Calculated properties

trigonal CsGaAsH (#156) / PET-MAD-S 1.6 (machine-learned potential) / atomic volume: 24.4 Å3/atom